{"compound": "orthorhombic scandium platinum germanide ScPtGe (001) surface", "space_group": "Pnma", "system": "slab thickness = 14.8 Å", "method": "r²SCAN", "remark": "doubtful", "density of states within about 0.2 eV of the Fermi level [states/eV per atom]": 0.457}
{"compound": "hexagonal Zr₃Pt₂AuAl₃ intermetallic", "space_group": "P6̄2m", "method": "r²SCAN", "density of states within about 0.2 eV of the Fermi level [states/eV per atom]": 0.461}